Simulation summary

| Compound | Space group | Case | Method | E_vac − E_F [eV] |
|---|---|---|---|---|
| Sn₄Sr | #63 | (001) facet, outermost layer half a layer of Sn, subsurface Sn and SrSn | r²SCAN | 3.92 |
| Ti₂Zr₂GeSi | #99 | (101) facet, outermost layer half a layer of Zr, subsurface Zr and Ti | r²SCAN | 3.18 |